Task: estimate the HSE06@PBE result for GeSiO4 (space group P321) (at 3 GPa).
Answer: theoretical bandgap energy 6.04 eV

Task: estimate the PBEsol result for Ni₃Cu₃Sn₂ intermetallic (space group Pm) (-2% uniaxial strain along [100]).
Answer: volume 13.0 Å³/atom

Q: What does LDA give for an ultrathin sheet of BiSbSe₃ (+1.2% biaxial strain in its plane) (remark: doubtful)?
A: The conduction band minimum below the vacuum level is 5.46 eV.

Q: What does LDA give for Pt4Ga7Al (space group Amm2)?
A: The average DOS within approximately ±0.4 eV of the Fermi level is 0.404 states/eV per atom.

Q: What does r2SCAN give for a sheet of TaWMoS6 (-1.2% biaxial strain in its plane)?
A: The mean distance to the closest neighbouring atom is 2.406 Å, the z_max − z_min of the atomic positions is 3.135 Å, the d_min(Ta–first shell) is 2.430 Å and the longest Ta bond length in the first coordination shell is 2.467 Å.

Q: What does PET-OMat-S+D3(BJ) (machine-learned potential) give for In₂SSe₂ (space group P3̄m1)?
A: The formation energy is -0.54 eV per atom.

Q: What does MEAM (force field) give for Mn₃Ni₅ intermetallic (space group Im3̄m)?
A: The single-crystal elastic constant C11 is 121.3 GPa, the single-crystal elastic constant C12 is 184.4 GPa and the single-crystal elastic constant C44 is 102.4 GPa.

Q: What does PBEsol give for MgAg₂ intermetallic (space group Cmcm) (at 12 GPa)?
A: The frequency of the lowest Γ-point optical mode (negative values denote imaginary frequencies) is 78.01 1/cm.

Q: What does PBEsol give for CuRhAl intermetallic (space group P3m1)?
A: The density is 8.093 g/cm^3, the mean distance to the closest neighbouring atom is 2.519 Å, the unit cell dimension a is 2.755 Å, the unit-cell parameter c is 6.037 Å and the average distance from the Cu site to its 12 nearest neighbors is 2.675 Å.

Q: What does MACE-MPA-0+D3(BJ) (machine-learned potential) give for Mg₂AsCl (space group P3m1) (-1.2% biaxial strain in the (0001) plane)?
A: The frequency of the lowest Γ-point optical mode (negative values denote imaginary frequencies) is 83.89 1/cm.

Task: estimate the PBE result for Co3NiTi4 (space group Im-3m).
Answer: formation energy -0.38 eV per atom

Q: What does PBEsol give for MnRhAuSn (space group F-43m) (at 15 GPa)?
A: The volume is 15.0 Å³/atom.

Q: What does GFN1-xTB (tight binding) give for Ga4PAs2Sb (space group Pm)?
A: The compression modulus is 59 GPa.

Q: What does PBE+D3(BJ) give for WSeTe (space group P6₃mc) (-1.5% biaxial strain in the (0001) plane)?
A: The total energy per atom referenced to zero strain is 6.192 meV per atom and the average in-plane normal stress (+ tensile, − compressive) is -3.100 GPa.

Task: estimate the PBE result for PtCu₃ intermetallic (space group C2/m) (+4.5% shear strain between [100] and [010]).
Answer: average DOS within approximately ±0.2 eV of the Fermi level 0.367 states/eV per atom and average Fermi velocity 6.632 10⁵ m/s

Task: estimate the r2SCAN result for lithium tantalum selenide (LiTaSe₃) (space group R3̄c).
Answer: theoretical bandgap energy 0.00 eV